Co7Al2 (P-3m1), spins alternating (11-20) planes / GGA-PBEsol / magnetic moment 0.00 μB/atom
Mn$_{2}$FePtNi$_{8}$ (Cm, monoclinic), +1.6% biaxial strain in the (100) plane, other dimensions held / r²SCAN / magnetic moment 1.38 μB/atom
cubic SrVO3 (Pm-3m), +2.25% shear strain between [110] and [001] / revTPSS (remark: doubtful: the k-mesh, or the interpolation on it, may be too coarse) / magnetic moment 0.07 μB/atom
CoPt$_{4}$ (R$\bar{3}$m, rhombohedral), spins parallel / DFT-LDA / magnetic moment 0.53 μB/atom